Computed values

formula  symmetry  system  functional  result
ZrCoNiIn  F-43m  -  DFT-r2SCAN  ε$_{2}$ at 0.5 eV excluding the intraband (Drude) term 8.4; ε$_{2}$ at 0.75 eV excluding the intraband (Drude) term 10; ε$_{2}$ at 1 eV excluding the intraband (Drude) term 15; ε$_{2}$ at 1.25 eV excluding the intraband (Drude) term 18; ε$_{2}$ at 1.5 eV excluding the intraband (Drude) term 22; ε$_{2}$ at 2 eV excluding the intraband (Drude) term 24
SrPd2Ag2Al  Cmmm  -  DFT-r2SCAN  mean interband ε″ (800–2500 nm) 22
ordered Mg$_{0.5}$Hg$_{0.5}$S  Pmc2$_{1}$  -  r2SCAN shifted to the HSE06 gap  static refractive index n(0) 2.32; high-frequency dielectric constant ε$_{∞}$ 5.38; n at 589 nm 2.54; Δn(λ → ∞) 0.014; optical anisotropy Δn (589 nm) 0.068; photon energy hν at the 1 per micron onset of direct absorption 2.26 eV
YPdGe2  Immm  -  DFT-r2SCAN  4d orbital population per Y atom (occupied states) 2.1; mean energy of the filled yttrium 4d states measured from the Fermi level -2.79 eV; 4d orbital population per Pd atom (occupied states) 9.2; mean energy of the filled palladium 4d states measured from the Fermi level -4.18 eV; 4s orbital population per Ge atom (occupied states) 1.4; mean energy of the filled germanium 4s states measured from the Fermi level -8.99 eV
Nb6Mo5Fe  Immm  -  DFT-r2SCAN  4d orbital population per Nb atom (occupied states) 4.2; mean energy of the filled niobium 4d states measured from the Fermi level -2.21 eV; 4d orbital population per Mo atom (occupied states) 5.3; mean energy of the filled molybdenum 4d states measured from the Fermi level -2.10 eV; 3d orbital population per Fe atom (occupied states) 6.7; mean energy of the filled iron 3d states measured from the Fermi level -2.19 eV
La$_{2}$MgSn$_{9}$  P4/mmm  -  DFT-r2SCAN  abs. cross section per particle volume (small sphere in water, 400–700 nm) 11 μm²/μm³; abs. cross section per particle volume (small sphere in water, 700–1350 nm) 2.0 μm²/μm³
Bi5In2O12  C2/m  -  DFT-r2SCAN  saturation magnetic polarisation J$_{s}$ 0.041 T; Fermi-level spin polarization -56 %
Li$_{4}$ScNp$_{3}$S$_{8}$  R-3m  neptunium-237 Mössbauer spectra  DFT-r2SCAN  Np isomer shift relative to NpAl$_{2}$ 19 mm/s